First-principles data

Crystal, Symmetry, Case, Functional, Remark, Result
the reaction CH3OH* → CH2OH* + H* on Ru(0001) precovered with 5.9 O per nm², -, 1.02 nm² cell, harmonic transition-state theory on r²SCAN+rVV10//rev-vdW-DF2, "the same calculation in rev-vdW-DF2 missed its lab check on clean surfaces' barriers; the barrier may be too high, as the path starts above the reactants' lowest state; any barrier to entering the layer is left out", "log10 of the reaction probability per collision from the gas (300 °C, if the layer doesn't block it) -2.7"
galena (PbS), -, "Ag_{i}, with the pure elements as reservoirs", HSE06, a lower state may be missing; not checked against measurements, formation energy with Fermi level in mid gap 1.36 eV; most stable charge with Fermi level in mid gap 1 e; formation energy with Fermi level at valence band top (charge +1) 0.96 eV
C2H4 adsorbed on a free monolayer of WSe2, -, "coverage 0.66 per nm², intact", rev-vdW-DF2//r²SCAN+rVV10, not checked against measurements, adsorption energy (negative if bound) -0.18 eV
surface step Ir(CH2CCH2)* → Ir* + CH2CCH2* on the Si-terminated (011) facet of IrSi (axis convention b < a < c) at 16.5 Si/nm² precoverage, -, 1.57 nm² cell, RPBE//rev-vdW-DF2, "the surface itself rearranges; the barrier may be too low, as DFT didn't follow the whole path", "activation barrier from the adsorbed reactant 0.66 eV; reverse activation barrier from the separately adsorbed products 1.90 eV; energy of the transition state less that on the clean surface, both relative to the gas -1.66 eV"
baddeleyite-type HfO2, -, "H_{i}–Sn_{Hf} center, net spin 0 μB at charge -1 and 1 μB at charge -2, in a metastable form at charge -2", r2SCAN, one charge is never the lowest (negative U); the pair isn't bound at some charges; such values missed their lab check, "relaxation energy (charge -1, from the geometry of charge -2) 1.17 eV; Huang Rhys factor (charge -1, from the geometry of charge -2) 22; effective phonon energy (charge -1, along the -1/-2 configuration coordinate) 47 meV; effective phonon energy (charge -2, along the -1/-2 configuration coordinate) 38 meV"
one Cl atom on free-standing graphene with a divacancy whose 4 rim atoms are replaced by N and O in turn, -, where it lands, rev-vdW-DF2 on r²SCAN+rVV10 geometries, -, net spin moment 0.64 μB
Si3N4/GaN stack with interfaces on the polar GaN faces, -, Ga atom (bonded to 4 N at 1.87 to 1.99 Å; 3.0 Å from the defect's centre; 1.4 Å into the GaN from the interface at the N face (000-1) of GaN) at a Si dangling bond (backed by three N) (charge 0; spin moment 1 μB; 1.0 Å into the amorphous Si3N4 from the interface at the N face (000-1) of GaN) in a stack, HSE06 ΔSCF, atoms' shifts narrowly missed their lab check; one small model of the interface; the mean of any spin-split line, core-level Ga 2p binding-energy shift (relative to the same atom without the defect) -0.01 eV
amorphous gallium zinc oxide with an atomic Ga:Zn ratio of 1:2, -, "O atom (neighbours Ga at 1.87 Å (which has 4 O), Zn at 1.96 Å (4 O), Zn at 2.03 Å (4 O), Zn at 2.12 Å (4 O); 2.69 Å from the defect) at an O vacancy (charge +2; the missing O was bonded to 1 Ga and 2 Zn; nearest metals Zn at 2.3 Å, Zn at 2.6 Å, Ga at 2.9 Å, Zn at 3.1 Å and Zn at 3.1 Å)", HSE06 ΔSCF on r²SCAN geometries, "not checked against measurements; a learned potential made the glass; without the cell's charged background, about 0.2 eV higher per unit of positive charge", core-level O 1s binding-energy shift (relative to its element's mean in the defect-free film) 0.69 eV
"otherwise bare Si0.5Ge0.5(001)-2×1 surface, biaxially strained by −2.0% to match the in-plane lattice of Si", -, "reaction PCl2* → PCl* + Cl* (decomposition of an adsorbed fragment; the group's Cl moves to a surface Si atom that is two bonds from its site, and its P atom bonds to a surface Si atom that is bonded to its site) at the two atoms of one dimer (Si-PCl2 and Si-Cl), 2.36 nm² cell", r²SCAN+rVV10, its electronic state is in doubt; one random arrangement of the alloy, zero-point correction to the activation barrier (from an intermediate) -0.03 eV
amorphous ZnSnO3, -, "one Ne atom, at one cell's bottleneck, in a ring of 4 Sn, 1 Zn and 5 O atoms, centred 1.63 Å from the nearest atom of the undisturbed glass, closest contact Ne to O 2.20 Å", transition-state theory on r²SCAN+rVV10, not checked against measurements; a learned potential made the glass; the energy may include a settling of the glass; uncertain by an order of magnitude or more; a real film may be far more permeable, "log10 of the permeability in mol/(m s Pa) (that cell's, dilute gas, 25 °C) -49.8; log10 of the permeability in mol/(m s Pa) (that cell's, dilute gas, 200 °C) -36.5; log10 of the permeability in mol/(m s Pa) (that cell's, dilute gas, 400 °C) -29.8"
Si(100)-(2×1):H (one H per dimer atom), -, "reaction Si-H* + P(NMe2)3 → Si-P(NMe2)2* + HNMe2 (ligand exchange on a hydrogen-ended surface), 1.18 nm² cell", r²SCAN+rVV10, not checked against measurements, "adsorption energy before reaction (negative if bound) -0.51 eV; reaction energy (from the separated reactants to the separated products) -0.32 eV; reaction energy (from the separated reactants to the separated products, at the best site found) -0.43 eV"
amorphous Zr2Al2O7, -, "reaction Zr-O + NH3 → Zr-NH2 + H-O of one molecule with one Zr-O bond, at one 2.02 Å bond picked as typical, with the attacked Zr bonded to 7 O, and the leaving O to 1 Al and 2 Zr at angles of 106° and 121° to the bond", transition-state theory on r²SCAN+rVV10, "not checked against measurements; a learned potential made the glass; other bonds change too; may be several orders of magnitude too high; the search is unsure in glasses with a metal; includes the molecule's move from another atom, where it may react more easily; the attacked bond doesn't fully break; no tunnelling or back reaction", "log10 of the rate constant in s⁻¹ (once the molecule is beside the bond, 25 °C) 7.9"
cyclo[CH2CH2CH2CH2CH2CH2CH2CH2] adsorbed on Pt(111), -, -, RPBE//rev-vdW-DF2, the same calculation in rev-vdW-DF2 missed its lab check, adsorption energy (negative if bound) 0.46 eV; formation energy (against CH4(g) and H2(g)) 7.25 eV
SiC, "F-43m, no. 216", "Ti_Si substitutional defect in the Si core of a pure-edge Lomer dislocation, Burgers vector 1/2⟨110⟩, line along ⟨110⟩, glide plane (001), core structure: 5/7 ring, one defect per 12.3 Å of line", r2SCAN, this method missed its lab check in Si; the crystal between the cell's cores is strongly sheared, "binding energy to the dislocation (positive if they attract, Fermi level 0.34 eV above the valence band) 1.27 eV; binding energy to the dislocation (positive if they attract, Fermi level 1.66 eV above the valence band) 1.27 eV"
amorphous phase of In-Ga-Zn-O with 1:3:6 cation stoichiometry, -, "O atom (bonded to 2 Ga and 2 Zn; 2.97 Å from the defect) at an O vacancy holding one H (charge +1; as H on metal; the missing O was bonded to 2 Ga and 2 Zn; nearest metals Zn at 1.8 Å, Ga at 1.9 Å, Ga at 2.4 Å, Zn at 2.4 Å and Ga at 3.5 Å)", r2SCAN, "not checked against measurements; a learned potential made the glass; without the cell's charged background, about 0.2 eV higher per unit of positive charge; with the core hole its sign may differ", initial-state O 1s binding-energy shift (relative to its element's mean in the defect-free film) 1.16 eV; initial-state O 1s binding-energy shift (relative to the same atom without the defect) 0.11 eV
amorphous indium gallium oxide with an atomic In:Ga ratio of 2:1, -, "O atom (bonded to 1 In and 2 Ga at 1.88 to 2.14 Å), defect-free, quenched sample 4", LAK on r²SCAN geometries, such values missed their lab check; a learned potential made the glass, quadrupole coupling C_Q of ¹⁷O 3.46 MHz